DFT results

Calculations on orthorhombic WMo2N [C2221, orthorhombic] with r2SCAN yield an E_f of -0.15 eV atom⁻¹.

With r2SCAN, we obtain for Ti3Pt4Sb4 [I-42m] an E_f of -0.88 eV atom⁻¹.

Calculations on Pt2CrTiO6 [Pm] with r²SCAN+U yield an E_f of -1.83 eV atom⁻¹.

Calculations on monoclinic ZnNiSb2O5 [P21/c, monoclinic] with r²SCAN+U+rVV10 yield an E_f of -1.37 eV atom⁻¹.

With PBEsol, we obtain for tetragonal Fe6BeGa [I41/amd, tetragonal] an E_f of -0.05 eV atom⁻¹.

With r²SCAN+rVV10, we obtain for triclinic ZrN2O5 [P-1, triclinic] an E_f of -1.50 eV atom⁻¹.

Calculations on HfCuAg2 [P4/nmm] with r2SCAN yield an E_f of -0.06 eV atom⁻¹.

With r2SCAN, we obtain for orthorhombic CsPbBi [P212121, orthorhombic] an E_f of -0.38 eV atom⁻¹.

With r2SCAN, we obtain for cubic TaCoRu2 [Fm-3m, cubic] an E_f of -0.12 eV atom⁻¹.

With r²SCAN+rVV10, we obtain for monoclinic Au2IrWSe6 [P21/m, monoclinic] (no spin) an E_f of -0.25 eV atom⁻¹.

Calculations on monoclinic PtMoO5 [P21, monoclinic] with r²SCAN+rVV10 yield an E_f of -1.45 eV atom⁻¹.

Calculations on trigonal GeSb4Se4 [P-3m1, trigonal] with r²SCAN+D4 yield an E_f of -0.17 eV atom⁻¹.

Calculations on hexagonal TiNb3B8 [P6/mmm, hexagonal] with r2SCAN yield an E_f of -0.85 eV atom⁻¹.

Calculations on PtCd4 [R-3m] (no spin) with r2SCAN yield an E_f of -0.10 eV atom⁻¹.

Calculations on monoclinic Y2Zr4O11 [Cm, monoclinic] with r2SCAN yield an E_f of -3.81 eV atom⁻¹.

With r²SCAN+rVV10, we obtain for monoclinic Cu2MnHfS4 [Cc, monoclinic] an E_f of -1.03 eV atom⁻¹.

Calculations on Fe3Rh4In [Im-3m] with r2SCAN yield an E_f of -0.26 eV atom⁻¹.

Calculations on tetragonal K6MgSi8 [I-42m, tetragonal] with r2SCAN yield an E_f of 0.00 eV atom⁻¹.

Calculations on Nb5Co3 [P4/mmm] with r2SCAN yield an E_f of -0.05 eV atom⁻¹.

With r2SCAN, we obtain for CrB-type ScGa an E_f of -0.68 eV atom⁻¹.

Calculations on hexagonal La2Mn3Ni4Ga3 [P6/mmm, hexagonal] with r2SCAN yield an E_f of -0.37 eV atom⁻¹.

Calculations on trigonal TaB6 [P3m1, trigonal] (no spin) with r2SCAN yield an E_f of -0.24 eV atom⁻¹.

With r²SCAN+D4, we obtain for monoclinic Bi2ZnTiO6 [P2, monoclinic] an E_f of -1.83 eV atom⁻¹.

Calculations on monoclinic TiTaCr [C2, monoclinic] with r2SCAN yield an E_f of 0.05 eV atom⁻¹.